formula & space group & case & functional & remark & ¹⁷O A-tensor eigenvalue of smallest magnitude [MHz] & ¹⁷O A-tensor eigenvalue of intermediate magnitude [MHz] & oxygen-17 hyperfine interaction tensor eigenvalue farthest from zero [MHz] & core contribution to the ¹⁷O Fermi contact term [MHz] \\
\hline
monoclinic hafnia & P2₁/c & Os at the Hf position, charge -1, spin 1/2, about C1 symmetry, nucleus: O with 3 Hf at 2.07 to 2.12 Å, 2.69 Å from the atom with the most spin & HSE06 & - & -26.4 & -26.4 & -47.8 & 5.32 \\
θ-aluminum oxide & C2/m & H in an interstitial position adjacent to N at the O position, charge +1, spin 1/2, on the O site with 3 Al at a mean 1.79 Å, about C1 symmetry, nucleus: O with 3 Al at 1.75 to 1.89 Å, 2.6 Å from the atom with the most spin & HSE06 & this charge is never the stable one & -12.5 & -12.5 & -41.4 & 7.60 \\